Simulation summary

The reaction Zr(CH3)4* → Zr vacancy + Zr(CH3)4(g) at a top Zr atom (originally bonded to 6 F; already out on the surface, 6.4 Å from its lattice site) on fluorinated m-ZrO2(-111) with 18.0 F/nm² (after surface restructuring, in a cell of 1.33 nm²) was studied in RPBE//r2SCAN+rVV10 (remark: not checked against measurements; the surface has many rebuilt forms, and lower ones may exist; the surface is metastable, as it has a lower form), where its desorption energy of the etch product equals -0.17 eV.
the aqueous cleavage of the Si-C bond of Si(OH)F2-CH3 (a cluster model of a low-k organosilicate) by NH2O⁻ (3 further explicit waters, etchant at 1 mol/L, associative path) was studied in ωB97M-V/SMD//B3LYP-D4 (remark: this method missed its lab check; the change with temperature is unreliable), where its Gibbs energy barrier at 80 °C (largest rise from the reactants or any minimum reached first, even off the path) equals 125.0 kJ/mol and its log10 of the Eyring rate per bond in s⁻¹ (80 °C, 1 mol/L of etchant) equals -5.6.